fluorine incorporated in place of oxygen in an amorphous In-Ga-O network (In-to-Ga ratio of 1 to 5), at an O site originally bonded to Ga at 1.85 Å, Ga at 1.85 Å, Ga at 1.89 Å by HISS (remark: a learned potential made the glass; not checked against measurements; one site in one model) → reaction energy for filling the oxygen vacancy with ½F$_{2}$ (charge state 0 → +1, Fermi level at the CBM, negative if favorable) -4.04 eV, reaction energy for filling the oxygen vacancy with ½F$_{2}$ (charge state +2 → +1, Fermi level at the CBM, negative if favorable) -5.48 eV
F on O's site in amorphous InGaZnO4 (cooled at 270 K/ps), at an O site originally bonded to Ga at 1.90 Å, Ga at 2.04 Å, In at 2.12 Å, In at 2.30 Å by DFT-HSE06 (remark: a learned potential made the glass; not checked against measurements; one site in one model) → reaction energy for filling the oxygen vacancy with ½F$_{2}$ (charge state 0 → +1, Fermi level at the CBM, negative if favorable) -4.65 eV, reaction energy for filling the oxygen vacancy with ½F$_{2}$ (charge state +2 → +1, Fermi level at the CBM, negative if favorable) -3.51 eV
O-site F dopant in amorphous InGaZnO (In/Ga/Zn = 2/1/1), at an O site originally bonded to Ga at 1.86 Å, Ga at 1.90 Å, In at 2.05 Å by DFT-r2SCAN (remark: a learned potential made the glass; not checked against measurements; one site in one model) → reaction energy for filling the oxygen vacancy with ½F$_{2}$ (charge state 0 → +1, Fermi level at the CBM, negative if favorable) -4.74 eV, reaction energy for filling the oxygen vacancy with ½F$_{2}$ (charge state +2 → +1, Fermi level at the CBM, negative if favorable) -4.20 eV
F on O's site in amorphous In-Ga-Zn oxide (In:Ga:Zn = 3:1:1), at an O site originally bonded to Zn at 1.91 Å, In at 2.02 Å, In at 2.03 Å by DFT-HSE06 (remark: a learned potential made the glass; not checked against measurements; one site in one model) → reaction energy for filling the oxygen vacancy with ½F$_{2}$ (charge state 0 → +1, Fermi level at the CBM, negative if favorable) -3.78 eV
Cl on O's site in amorphous In-Zn oxide (In:Zn = 1:3), at an O site originally bonded to Zn at 1.97 Å, Zn at 1.99 Å, Zn at 2.06 Å, In at 2.22 Å by HISS (remark: a learned potential made the glass; not checked against measurements; one site in one model) → reaction energy for filling the oxygen vacancy with ½Cl$_{2}$ (charge state 0 → +1, Fermi level at the CBM, negative if favorable) -2.92 eV, reaction energy for filling the oxygen vacancy with ½Cl$_{2}$ (charge state +2 → +1, Fermi level at the CBM, negative if favorable) -3.03 eV
F on O's site in amorphous In-Zn oxide (In:Zn = 1:2), at an O site originally bonded to In at 2.11 Å, In at 2.13 Å, In at 2.26 Å, In at 2.32 Å by DFT-r2SCAN (remark: a learned potential made the glass; not checked against measurements; one site in one model; includes a lasting rearrangement of the glass) → reaction energy for filling the oxygen vacancy with ½F$_{2}$ (charge state 0 → +1, Fermi level at the CBM, negative if favorable) -4.57 eV, reaction energy for filling the oxygen vacancy with ½F$_{2}$ (charge state +2 → +1, Fermi level at the CBM, negative if favorable) -4.41 eV
F on O's site in amorphous In-Ga-Zn oxide (In:Ga:Zn = 1:1:2), at an O site originally bonded to Zn at 1.97 Å, In at 2.12 Å, In at 2.17 Å, In at 2.30 Å by DFT-HSE06 (remark: a learned potential made the glass; not checked against measurements; one site in one model) → reaction energy for filling the oxygen vacancy with ½F$_{2}$ (charge state 0 → +1, Fermi level at the CBM, negative if favorable) -3.89 eV, reaction energy for filling the oxygen vacancy with ½F$_{2}$ (charge state +2 → +1, Fermi level at the CBM, negative if favorable) -3.73 eV
nitrogen incorporated in place of oxygen in an amorphous In-Ga-O network (In-to-Ga ratio of 2 to 1), at an O site originally bonded to Ga at 1.83 Å, In at 2.03 Å, In at 2.11 Å by DD-PBE0 (remark: a learned potential made the glass; not checked against measurements, and a related check on crystals missed; one site in one model) → reaction energy for filling the oxygen vacancy with ½N$_{2}$ (charge state 0 → -1, Fermi level at the CBM, negative if favorable) 0.52 eV, reaction energy for filling the oxygen vacancy with ½N$_{2}$ (charge state +2 → -1, Fermi level at the CBM, negative if favorable) 0.24 eV
Cl on O's site in amorphous In-Ga-Zn oxide (In:Ga:Zn = 2:3:1), at an O site originally bonded to Ga at 1.94 Å, Ga at 2.06 Å, In at 2.23 Å, In at 2.37 Å by DFT-HSE06 (remark: a learned potential made the glass; not checked against measurements; one site in one model) → reaction energy for filling the oxygen vacancy with ½Cl$_{2}$ (charge state 0 → +1, Fermi level at the CBM, negative if favorable) -1.82 eV, reaction energy for filling the oxygen vacancy with ½Cl$_{2}$ (charge state +2 → +1, Fermi level at the CBM, negative if favorable) -1.77 eV
nitrogen incorporated in place of oxygen in an amorphous Ga-Zn-O network (Ga-to-Zn ratio of 5 to 1), at an O site originally bonded to Ga at 1.83 Å, Ga at 1.84 Å, Ga at 1.92 Å by DFT-HSE06 (remark: a learned potential made the glass; not checked against measurements, and a related check on crystals missed; one site in one model) → reaction energy for filling the oxygen vacancy with ½N$_{2}$ (charge state 0 → -1, Fermi level at the CBM, negative if favorable) -0.69 eV, reaction energy for filling the oxygen vacancy with ½N$_{2}$ (charge state +2 → -1, Fermi level at the CBM, negative if favorable) -3.21 eV
O-site N dopant in amorphous InGaZnO (In/Ga/Zn = 2/1/2), at an O site originally bonded to Zn at 1.97 Å, In at 2.04 Å, In at 2.09 Å by HISS (remark: a learned potential made the glass; not checked against measurements, and a related check on crystals missed; one site in one model) → reaction energy for filling the oxygen vacancy with ½N$_{2}$ (charge state 0 → -1, Fermi level at the CBM, negative if favorable) 0.68 eV, reaction energy for filling the oxygen vacancy with ½N$_{2}$ (charge state +2 → -1, Fermi level at the CBM, negative if favorable) -0.19 eV
O-site N dopant in amorphous InGaZnO (In/Ga/Zn = 1/1/4), at an O site originally bonded to Ga at 1.82 Å, Zn at 1.89 Å, Zn at 1.92 Å by DFT-HSE06 (remark: a learned potential made the glass; not checked against measurements, and a related check on crystals missed; one site in one model) → reaction energy for filling the oxygen vacancy with ½N$_{2}$ (charge state 0 → -1, Fermi level at the CBM, negative if favorable) 0.75 eV, reaction energy for filling the oxygen vacancy with ½N$_{2}$ (charge state +2 → -1, Fermi level at the CBM, negative if favorable) 0.09 eV
fluorine incorporated in place of oxygen in an amorphous In-Ga-O network (In-to-Ga ratio of 1 to 2), at an O site originally bonded to Ga at 1.86 Å, Ga at 1.87 Å, Ga at 2.06 Å by HSE06 (relaxed in HSE06) (remark: a learned potential made the glass; not checked against measurements; one site in one model) → reaction energy for filling the oxygen vacancy with ½F$_{2}$ (charge state 0 → +1, Fermi level at the CBM, negative if favorable) -4.49 eV, reaction energy for filling the oxygen vacancy with ½F$_{2}$ (charge state +2 → +1, Fermi level at the CBM, negative if favorable) -4.23 eV
F on O's site in amorphous In-Ga oxide (In:Ga = 3:1), at an O site originally bonded to Ga at 1.84 Å, Ga at 1.88 Å, In at 2.18 Å by DD-PBE0 (remark: a learned potential made the glass; not checked against measurements; one site in one model) → reaction energy for filling the oxygen vacancy with ½F$_{2}$ (charge state 0 → +1, Fermi level at the CBM, negative if favorable) -4.17 eV, reaction energy for filling the oxygen vacancy with ½F$_{2}$ (charge state +2 → +1, Fermi level at the CBM, negative if favorable) -4.58 eV
F on O's site in amorphous In-Ga-Zn oxide (In:Ga:Zn = 3:1:2), at an O site originally bonded to Ga at 1.95 Å, In at 2.08 Å, In at 2.19 Å, In at 2.27 Å by HSE06 (relaxed in HSE06) (remark: a learned potential made the glass; not checked against measurements; one site in one model) → reaction energy for filling the oxygen vacancy with ½F$_{2}$ (charge state 0 → +1, Fermi level at the CBM, negative if favorable) -3.26 eV, reaction energy for filling the oxygen vacancy with ½F$_{2}$ (charge state +2 → +1, Fermi level at the CBM, negative if favorable) -4.65 eV
fluorine incorporated in place of oxygen in an amorphous Ga-Zn-O network (Ga-to-Zn ratio of 2 to 1), at an O site originally bonded to Ga at 1.85 Å, Ga at 1.90 Å, Ga at 1.90 Å by DFT-r2SCAN (remark: a learned potential made the glass; not checked against measurements; one site in one model) → reaction energy for filling the oxygen vacancy with ½F$_{2}$ (charge state 0 → +1, Fermi level at the CBM, negative if favorable) -3.64 eV, reaction energy for filling the oxygen vacancy with ½F$_{2}$ (charge state +2 → +1, Fermi level at the CBM, negative if favorable) -4.66 eV